According to vdW-DF-cx, TiTaCoAl$_3$ (space group Amm2, No. 38) has a density of states within about 0.2 eV of the Fermi level of 0.452 states/eV per atom.
At the DFT-PBE level, Hf$_3$CoPd$_2$Ge$_3$ (space group Amm2, No. 38) shows a density of states within about 0.2 eV of the Fermi level of 0.591 states/eV per atom.
According to DFT-PBE, In$_2$Ga$_2$N$_3$Sb (space group Amm2, No. 38) has a density of states within about 0.2 eV of the Fermi level of 0.190 states/eV per atom.
At the DFT-PBEsol level, Zr$_5$CN$_4$ (space group C2/m, No. 12) shows a density of states within about 0.2 eV of the Fermi level of 0.302 states/eV per atom.
At the DFT-PBE level, TiNb$_3$Ru$_4$ (space group P4/mmm, No. 123) (-2.4% equibiaxial strain in (001)) shows a density of states within about 0.2 eV of the Fermi level of 1.130 states/eV per atom, an energy relative to the unstrained cell of 6.318 meV/atom and a mean in-plane stress, positive in tension of 0.023 GPa.
At the DFT-PBEsol level, a 2D sheet of WVSe$_2$Te$_2$ (constrained to the WMoSe$_2$Te$_2$ lattice) shows a density of states within about 0.2 eV of the Fermi level of 0.514 states/eV per atom.
According to DFT-PBEsol, SbGaBN3 (space group Cm) has a density of states within about 0.2 eV of the Fermi level of 0.185 states/eV per atom.
At the DFT (LDA) level, K$_2$WCl$_6$ (space group Fm$\bar{3}$m, No. 225) shows a density of states within about 0.2 eV of the Fermi level of 1.042 states/eV per atom.
At the LDA (VWN) level, Ni2SiAl (space group P4/mmm) (on the lattice of Ni2GaAl) shows a density of states within about 0.2 eV of the Fermi level of 0.293 states/eV per atom, a mean Fermi velocity of 7.710 10⁵ m/s and a largest spin moment on one atom of 0.000 μB.
At the DFT-PBEsol level, Au$_3$Pd$_2$Sn (space group C2/m, No. 12) (constrained to the Au$_3$In$_2$Sn lattice) shows a density of states within about 0.2 eV of the Fermi level of 0.507 states/eV per atom.
At the DFT (r2SCAN) level, TaNbN2 (space group Cm) shows a density of states within about 0.2 eV of the Fermi level of 0.233 states/eV per atom.
At the r2SCAN+rVV10 level, ZnSnBi$_2$ (space group R3m, No. 160) shows a density of states within about 0.2 eV of the Fermi level of 0.131 states/eV per atom.
According to LAK, Ti$_2$CGe MAX phase (uniaxially strained by +1% along [0001]) (remark: doubtful) has a density of states within about 0.2 eV of the Fermi level of 0.387 states/eV per atom.
According to DFT (r2SCAN), Si$_5$C$_3$Ge$_2$ (space group Imm2, No. 44) (under an applied pressure of 1.5 GPa) has a density of states within about 0.2 eV of the Fermi level of 0.161 states/eV per atom.
At the DFT (LDA) level, MnBN2 (space group P-3m1) (at 8 GPa) shows a density of states within about 0.2 eV of the Fermi level of 0.518 states/eV per atom, a spin polarisation near the Fermi level of -37.01 % and a largest spin moment on one atom of 0.363 μB.
According to DFT (r2SCAN), ZrTiSi$_4$ (space group Amm2, No. 38) (+1% equibiaxial strain in (001)) has a density of states within about 0.2 eV of the Fermi level of 0.218 states/eV per atom.